PBEsol with a finer k-mesh on r²SCAN+rVV10 geometries predicts that tetragonal (P4mm) PbTiO3(001) sandwiched between SrO-terminated SrVO3(001) electrodes under short-circuit conditions (17 cation planes thick, ending in TiO2, cubic perovskite SrVO3 strained to fit the film, abrupt single-domain model) (remark: the same calculation in r2SCAN+rVV10 missed its lab check; sensitive to spin; carriers spilled into the film in r2SCAN+rVV10, so barriers and fields reflect a pinned band edge, not the interface; includes any change in the interface's bonding) has a change in the electron barrier on polarization switching (pointing away from the electrode minus toward it) of 1.15 eV.

r²SCAN-D4//rev-vdW-DF2 gives solid Zr(C9H18NO)3(NMe2) (C9H18NO has SMILES CC(C)(C)N=C([O-])C(C)(C)C) (molecular crystal, space group P21/c, 4 formula units per primitive cell, an ordered model of a disordered crystal) (remark: the same calculation in rev-vdW-DF2 missed its lab check on differences between like compounds) a static sublimation energy (no vibrations) of 134.0 kJ/mol, a sublimation enthalpy at 298 K (estimated as the static energy minus 2RT) of 129.1 kJ/mol and a D4 dispersion part of the static sublimation energy of 101.1 kJ/mol.

r²SCAN-D4/SMD//B3LYP-D4 predicts that the aqueous cleavage of the Si-O bond of Si(CH3)2-O in the ring Si(CH3)2O(SiH2O)2 (a cluster model of a low-k organosilicate) by F⁻ (3 further explicit waters, etchant at 1 mol/L, associative path) (remark: this method missed its lab check) has a Gibbs energy of the reactant complex relative to the separated reactants (25 °C) of 35.3 kJ/mol, a Gibbs energy of the first transition state relative to the separated reactants (Si-F forms, 25 °C) of 59.6 kJ/mol, a Gibbs energy of the intermediate relative to the separated reactants (adduct, 25 °C) of 53.8 kJ/mol, a Gibbs energy of the second transition state relative to the separated reactants (Si-O breaks, 25 °C) of 62.9 kJ/mol and a Gibbs energy of the product complex relative to the separated reactants (25 °C) of 25.5 kJ/mol.

r²SCAN+rVV10 predicts that the reaction Ru(EtCp)(NC4H4) → C11H12NRu* + H* (by C-H scission; Ru(EtCp)(NC4H4) = (ethylcyclopentadienyl)(pyrrolyl)ruthenium) on bare Ru(0001) slab (1.01 nm² cell) (remark: crowded by its periodic images) has a Bader charge of the reacting Ru atom at the transition state of 0.07 e, a Bader charge of the reacting C atom at the transition state of -0.24 e and a Bader charge of the reacting H atom at the transition state of -0.01 e.

HSE06 (relaxed in HSE06) gives N occupying the oxygen site in amorphous 2:1:1 In-Ga-Zn oxide (at an O site originally bonded to Zn at 1.99 Å, Zn at 2.02 Å, In at 2.15 Å, In at 2.17 Å) (remark: a learned potential made the glass; not checked against measurements, and a related check on crystals missed; one site in one model) a reaction energy of filling the O vacancy (negative if favourable) (from ½N2, charge 0 when empty and -1 when filled, Fermi level at the conduction band minimum) of 0.03 eV and a reaction energy of filling the O vacancy (negative if favourable) (from ½N2, charge +2 when empty and -1 when filled, Fermi level at the conduction band minimum) of -0.59 eV.

DFT-r2SCAN gives a Zn atom (bonded to 5 O at 1.90 to 2.19 Å) in amorphous InGaZnO_x (In/Ga/Zn molar ratio 1/3/6) (defect-free, quenched sample 3) (remark: such values missed their lab check; a learned potential made the glass) a quadrupole coupling C_Q of ⁶⁷Zn of 25.6 MHz and a field-gradient asymmetry η of 0.02.

r²SCAN+rVV10 gives the reaction O-H* + SiMe3(NMe2) → O-SiMe3* + HNMe2 (first ligand exchange) on hydroxylated m-ZrO2(-111) with 4.5 bridging OH groups per nm² (1.33 nm² cell) a zero-point correction to the activation barrier (from the adsorbed state) of 0.04 eV, a zero-point correction to the transition-state energy (relative to the separated reactants) of 0.04 eV, a zero-point correction to the adsorption energy before reaction of 0.00 eV and a zero-point correction to the reaction energy (from the separated reactants to the separated products) of 0.05 eV.

r²SCAN+rVV10 gives a free-standing (001) film of 8 cation layers cut from polar orthorhombic (Pca21) Hf0.5Zr0.5O2 (polar axis c, Hf and Zr in alternate planes, bare, faces named by its polarization as cut) (remark: this method missed its lab check; the film left that phase as it relaxed, and what it became depends on the search) a change from the bulk in the spacing between cation layers 1 and 2 (counted from the polarization's positive face) of 7.7 %, a change from the bulk in the spacing between cation layers 2 and 3 (counted from the polarization's positive face) of 4.0 %, a change from the bulk in the spacing between cation layers 3 and 4 (counted from the polarization's positive face) of 4.5 %, a change from the bulk in the spacing between cation layers 4 and 5 (counted from the polarization's positive face) of 4.4 %, a change from the bulk in the spacing between cation layers 5 and 6 (counted from the polarization's positive face) of 4.6 % and a change from the bulk in the spacing between cation layers 6 and 7 (counted from the polarization's positive face) of 4.0 %.

HISS gives an O₂Si-back-bonded Si dangling bond near the SiO2/Si(110) interface (1.4 Å into the amorphous SiO2 from interface 1, total charge 0, reaction: Si• + H2O → Si-OH + H) (remark: one path at one site in one model; the released atom ends up bonded, not free; an end point may not be fully relaxed; more than one step, with one saddle converged; not checked against measurements) a reverse barrier of 1.16 eV.

PBE0-D3(BJ)//ωB97X-D3(BJ) gives gaseous ZnEt2(NMe3) (name: diethyl(trimethylamine)zinc) (remark: not checked against measurements) a vertical ionization energy of 7.56 eV and an adiabatic ionization energy of 6.82 eV.

LC-ωPBE-D3(BJ)/SMD//B3LYP-D4 predicts that the aqueous oxidation of the Si-Si bond of SiH2(OH)-SiH2CH3 (a cluster model of carbon-doped silicon) by HO2⁻ (3 further explicit waters, etchant at 1 mol/L, multistep oxidation) (remark: this method missed its lab check) has a Gibbs energy barrier at 25 °C (largest rise from the reactants or any minimum reached first) of 59.6 kJ/mol and a log10 of the Eyring rate per bond in s⁻¹ (25 °C, 1 mol/L of etchant) of 2.4.

ωB97M-V//ωB97X-D3(BJ) gives the gas-phase dissociation RuMe2⁺ → RuMe + CH3⁺ (remark: not checked against measurements) a dissociation energy at 0 K of 4.65 eV.

PBE0-D3(BJ) gives the gas-phase reaction YCp3(C2H4) → YCp3 + C2H4 a shortest Y-C distance to the leaving ligand in the reactant of 3.137 Å, a longest Y-C distance to the leaving ligand in the reactant of 3.176 Å, a total Wiberg-Mayer bond order to the leaving ligand of 0.19, a Bader charge on the leaving ligand in the reactant of 0.00 e and an electronic dissociation energy to unrelaxed fragments of 42 kJ/mol.

r²SCAN ΔSCF on r²SCAN+rVV10 geometries predicts that a surface N atom (bonded to 2 H and Ga; accepting 2 H bonds from N, donating 2 H bonds to N; level with the surface's top heavy atom; one of 9 alike) of GaN(0001) slab with a mixed top termination of 75% Ga–NH2 and 25% Ga–NH3 (remark: its lab check passed, but had no case like this; the slab has an unscreened polarization field; the slab's own field lowers the top's lines by roughly 0.2 eV against the substrate's) has a core-level N 1s binding-energy shift (relative to the substrate's own line) of 0.92 eV and an initial-state part of the N 1s shift (relative to the substrate's own line) of -0.39 eV.

transition-state theory on r²SCAN+rVV10 predicts that hexafluoroacetylacetone (enol) adsorbed on bare W(110) (1.13 nm² cell) has a Arrhenius activation energy of molecular desorption (250 °C) of 3.75 eV, a log10 of the prefactor of molecular desorption in s⁻¹ (250 °C) of 20.1, a log10 of the rate constant of molecular desorption in s⁻¹ (150 °C) of -24.6, a log10 of the rate constant of molecular desorption in s⁻¹ (250 °C) of -16.0, a log10 of the rate constant of molecular desorption in s⁻¹ (350 °C) of -10.2 and a log10 of the rate constant of molecular desorption in s⁻¹ (450 °C) of -6.1.

DFT-r2SCAN gives a Zn atom (bonded to 4 O; 3.97 Å from the defect) at an O vacancy holding two H (charge 0; as two H on metals; the missing O was bonded to 4 Zn; nearest metals Zn at 1.7 Å, Zn at 1.8 Å, Zn at 2.8 Å, Zn at 2.9 Å and Zn at 3.7 Å) in amorphous GaZnO_x (Ga/Zn = 1/5) (remark: not checked against measurements; a learned potential made the glass; with the core hole its sign may differ) an initial-state Zn 1s binding-energy shift (relative to its element's mean in the defect-free film) of -0.46 eV and an initial-state Zn 1s binding-energy shift (relative to the same atom without the defect) of 0.00 eV.

HSE06-D3(BJ)//r²SCAN+rVV10 with a CCSD(T) cluster correction gives the reaction SiH3CH3(g) → SiH2CH3* + H* (dissociative adsorption) at two bonded surface atoms (bare Ge and bare Ge) on otherwise H-covered Ge(110) (1.36 nm² cell) (remark: r2SCAN+rVV10 missed its lab check on barriers) an activation barrier (from the adsorbed state) of 0.87 eV, a transition-state energy (relative to the separated reactants) of 0.43 eV, a reverse barrier of 2.21 eV and an overall barrier (largest rise from any state to a later one) of 0.87 eV.

PBE0-D3(BJ)//ωB97X-D3(BJ) gives the pre-reactive complex in the gas-phase reaction of MoOF4 with Si(NH2)4 to give MoO(NH2)F3 and SiF(NH2)3 (singlet; second reactant: a molecular model of an amino group; surface modeled: silicon nitride) (remark: not checked against measurements) an enthalpy at 298 K relative to the separated reactants of -95.7 kJ/mol.

harmonic transition-state theory on rev-vdW-DF2 gives the reaction C2H2* → CHC* + H* on Rh(111) precovered with 4.0 CH3C per nm² (1.01 nm² cell) (remark: this method missed its lab check on clean surfaces' barriers) a log10 of the forward rate constant in s⁻¹ (200 °C) of 4.8, a log10 of the forward rate constant in s⁻¹ (300 °C) of 6.4, a log10 of the forward rate constant in s⁻¹ (400 °C) of 7.5 and a log10 of the backward rate constant in s⁻¹ (300 °C, per site at unit coverages) of 7.2.

r²SCAN+rVV10 predicts that hexagonal molybdenum disulfide (MoS2) (P63/mmc, No. 194) (2H polytype, in tension along [2-1-10], other stresses relaxed) has a transverse strain (perpendicular to the load and to [0001], at 15% tensile strain) of -5.2 %.

DFT-HSE06 gives W on Ga's site in zinc-blende GaP (F-43m) (net spin 1 μB at charge 0 and 0 μB at charge -1) (remark: such values missed their lab check) a relaxation energy (charge 0, from the geometry of charge -1) of 0.08 eV, a Huang Rhys factor (charge 0, from the geometry of charge -1) of 2.9, an effective phonon energy (charge 0, along the 0/-1 configuration coordinate) of 24 meV, a relaxation energy (charge -1, from the geometry of charge 0) of 0.08 eV, a Huang Rhys factor (charge -1, from the geometry of charge 0) of 2.9 and an effective phonon energy (charge -1, along the 0/-1 configuration coordinate) of 24 meV.

DFT-r2SCAN gives Be-doped GaN (P63mc, 1.39% of Ga sites substituted, 6.1×10²⁰ cm⁻³) (periodic array of neutral dopants, at the undoped r2SCAN lattice, site symmetry 3m) (remark: not checked against measurements) a mean nearest-neighbor distance of Be of 1.825 Å, a shortest nearest-neighbor distance of Be of 1.817 Å, a longest nearest-neighbor distance of Be of 1.828 Å, a displacement of Be from the lattice site of 0.02 Å and a mean nearest-neighbor distance of the replaced atom in the undoped host of 1.948 Å.

PW6B95-D3(BJ)//ωB97X-D3(BJ) predicts that the gas-phase abstraction AlH(CH3)2 + OH → AlH(CH2)(CH3) + H2O (remark: the same calculation in ωB97M-V missed its lab check on activation energies; the saddle lies below the separated products) has an activation enthalpy at 298 K (from separated reactants, doublet path) of -104.6 kJ/mol.

r²SCAN+rVV10 predicts that the reaction Si-C + HF → Si-F + H-C of one molecule with one Si-C bond in OSG (SiCOH) with a Si-CH2-Si to Si-O-Si ratio of 1:3 (Si32C16O48H32 cell) (mean over 3 typical bonds) (remark: barely checked against measurements; the glass is a bond-switching model; probably about 0.2 eV too low, to judge by coupled cluster on molecules) has a transition-state energy (relative to the free gas and the empty glass) of 1.50 eV and an activation barrier (from the molecule's lowest state beside the bond) of 2.04 eV.

r²SCAN+rVV10//rev-vdW-DF2 gives the reaction Al(CH3)3* → Al(CH3)2* + CH3* on Al/Ni-terminated NiAl(110) precovered with 8.5 CO per nm² (0.94 nm² cell) (remark: the same calculation in rev-vdW-DF2 missed its lab check on clean surfaces' barriers; it may split as it lands; the barrier may be far too high, as the top wasn't joined to the reactant; no saddle, as the path falls straight to the products) an energy of the proposed path's top above the adsorbed reactant of 0.30 eV.

DFT-r2SCAN gives interstitial Mo in amorphous GeO2 (charge +1, mean over cells) (remark: a learned potential made the glass) a Bader charge of Mo (at the start of migration) of 2.59 e, a net spin moment (at the start of migration) of 1 μB, a distance from Mo to its nearest atom (at the start of migration) of 1.81 Å and a strain energy of the glass (at the start of migration) of 12.20 eV.

optB88-vdW//rev-vdW-DF2 predicts that the H-transfer step from adsorbed CHNH to the Mo(111) surface, CHNH* → CNH* + H* (remark: not checked against measurements) has a reaction energy (each species adsorbed separately) of -0.41 eV.

r²SCAN+rVV10//rev-vdW-DF2 predicts that the reaction CHCCHO* → CHCCH* + O* on Cu(111) (remark: the same calculation in rev-vdW-DF2 missed its lab check) has an activation barrier from the adsorbed reactant of 1.69 eV and an energy of the transition state relative to the gas-phase reactant of -0.62 eV.

r²SCAN-D4//ωB97X-D3(BJ) predicts that the gas-phase dissociative ionization e⁻ + ZrHF2 → ZrHF⁺ + F + 2 e⁻ (remark: not checked against measurements) has a thermochemical threshold energy at 0 K of 14.02 eV.

r²SCAN+rVV10 predicts that FE Hf0.5Zr0.5O2(001) (Pca2_1) between (001)-oriented tungsten plates with no voltage across them (8 cation planes thick, ordered alloy, bcc W strained to fit the film, abrupt single-domain model, polarization counted from cubic fluorite, planes counted from the interface that the polarization points away from) (remark: not checked against measurements; the electrode is strained by up to 5.2%) has an out-of-plane polar cation-anion offset in cation plane 2 of 0.30 Å, an out-of-plane polar cation-anion offset in cation plane 3 of 0.31 Å, an out-of-plane polar cation-anion offset in cation plane 4 of 0.30 Å, an out-of-plane polar cation-anion offset in cation plane 5 of 0.31 Å, an out-of-plane polar cation-anion offset in cation plane 6 of 0.31 Å and an out-of-plane polar cation-anion offset in cation plane 7 of 0.32 Å.

RPBE//rev-vdW-DF2 gives the reaction SiHN(C(CH3)(NCH(CH3)2))(CH(CH3)2)* → iPr-amd* + SiH* on Si-terminated NiSi2(111) (iPr-amd: N,N'-diisopropylacetamidinate) (remark: not checked against measurements) a reaction energy (each species adsorbed separately) of -0.11 eV.

r²SCAN-D4/SMD//B3LYP-D4 predicts that the wet-etch step in which aqueous F⁻ breaks the Zr-O bond of the ZrO2 cluster model ZrF3-OZr(OH)3 (3 further explicit waters, etchant at 1 mol/L, a path on which the metal first binds the new group) (remark: this method missed its lab check; the change with temperature is unreliable; the metal has fewer neighbors than in many solids, so may react far more easily than its film; the metal may hold too few waters; ωB97M-V's barriers on metals are below measured ones; forms with a further bridge, which can be much lower, were left out) has a log10 of the Eyring rate per bond in s⁻¹ (80 °C, 1 mol/L of etchant) of 3.2.